Calculated properties

When CsK2NiF6 (P-1, #2) is calculated with PBE+U, the largest spin moment on one atom is 1.010 μB.
We ran v2-sregTM on Ti5Ru6 (Immm, #71) ((100)-plane biaxial strain: +1%) and found that its density of states within about 0.4 eV of the Fermi level is 0.698 states/eV per atom.
We ran DFT (LDA) on NbCo2Ir (Fm-3m, #225) and found that its magnetic moment is 0.40 μB/atom.
When SnGe5Pb2 (Pmm2, #25) ([001] axis strained uniaxially by -2.25%) is calculated with DFT-PBEsol, the volume is 28.2 Å³/atom.
We ran DFT-PBEsol on CsAg2TlSe2 (P-3m1, #164) (remark: without LO-TO splitting) and found that its highest zone-center phonon is 155 cm-1.
When Pd2AuNiSn4 (P-3m1, #164) is calculated with DFT-r2SCAN, the elastic constant C33 is 147.2 GPa, the elastic constant C44 is 60.19 GPa, the Poisson's ratio (Hill average) is 0.370, the longitudinal speed of sound in a polycrystal is 3.952 km/s, the transverse speed of sound in a polycrystal is 1.796 km/s and the elastic Debye temperature is 222.3 K.
When Ti2Co6B (Fm-3m, #225) is calculated with TM, the theoretical band gap is 0.00 eV.
We ran DFT-r2SCAN on K7AgO4 (Imm2, #44) and found that its volume is 23.8 Å³/atom.
We ran DFT-r2SCAN on Co4AgTi5 (P4/mmm, #123) (remark: doubtful) and found that its shear modulus (Hill average) is 70.87 GPa, its Young's modulus (Hill average) is 182.9 GPa, its elastic constant C11 is 250.1 GPa, its elastic constant C12 is 83.42 GPa, its elastic constant C13 is 109.8 GPa and its elastic constant C33 is 204.5 GPa.
We ran DFT-PBEsol on Sn3SeTe2 (P-3m1, #164) ([0001] axis strained uniaxially by -1%) and found that its energy relative to the unstrained cell is 0.434 meV/atom and its uniaxial stress, positive in tension is -0.459 GPa.
We ran DFT-HSE06 on CdAl2O4 (P2_1/m, #11) ((001)-plane biaxial strain: +1%) and found that its theoretical band gap is 4.28 eV.
When MnPd4Ag (P-1) is calculated with MACE-MPA-0 (machine-learned potential), the elastic Debye temperature is 281.4 K.
We ran DFT-HSE06 on CuZnAlSe3 (Cm) and found that its theoretical smallest direct gap is 1.772 eV.
When ZrHgS2 (R-3m, #166) is calculated with DFT-r2SCAN, the formation energy is -1.33 eV/atom.
When Ga5Al3TeSe7 (P3m1, #156) ((0001)-plane biaxial strain: -2.25%) is calculated with DFT (LDA) (remark: doubtful: the gap is so narrow that the bands may be inverted), the hole mass (harmonic mean over directions) is 0.254 m_e.
We ran rev-vdW-DF2 on Ge4SeTe3 (Pm, #6) ([100] axis strained uniaxially by -0.8%) and found that its volume is 26.6 Å³/atom.